When BSb (space group P-6m2) is calculated with rev-vdW-DF2 (remark: doubtful), the c is 7.563 angstrom.